At the DFT (PBEsol) level, InGa5Al2Sb8 [R3m] shows a lowest optical phonon at the zone centre (negative if imaginary) of 21.81 cm⁻¹, a mean lattice thermal conductivity at 300 K of 12.65 W/(m K), a lattice thermal conductivity across the c axis at 300 K of 14.33 W/(m K), a lattice thermal conductivity along the c axis at 300 K of 9.277 W/(m K) and a mean lattice thermal conductivity at 300 K with a single isotope of each element of 12.82 W/(m K).

At the HSE12s level, Zr2PdAuCu2In2 [P-4m2] (on the lattice of Zr2PdNiCu2In2) shows a calculated band gap of 0.00 eV.

According to r2SCAN+D3(BJ)-ATM, BaSrSe2O8 [P-3m1] has a volume of 18.4 Å³/atom.

At the r2SCAN meta-GGA level, YAlWS6 [P312] shows a density of 4.233 g/cm³, a mean distance to the nearest neighbour of 2.421 Å, a lattice constant a of 6.182 Å, a lattice constant c of 5.832 Å and a mean distance from the S site to its 2 nearest neighbours of 2.384 Å.

At the optB88-vdW level, RuAsP [Pmn21] (remark: doubtful: it includes the strain energy of another functional's geometry) shows an energy of formation of -0.42 eV/atom.

At the PET-OMat-S (machine-learned potential) level, NiRhAl2 [Fm-3m] (remark: without LO-TO splitting) shows a top optical phonon of 323 cm-1.

At the HSE06 hybrid DFT level, BeCu2GeSe2S2 [C2] shows an energy of mixing from BeCu2GeS4 and BeCu2GeSe4 in the I-42m structure of 4.285 meV/atom.

According to WC, D022 NbPd3 (-1.5% biaxial strain in the (110) plane, other dimensions held) has a density of states within about 0.2 eV of the Fermi level of 0.465 states/eV per atom and a mean Fermi velocity of 4.600 10⁵ m/s.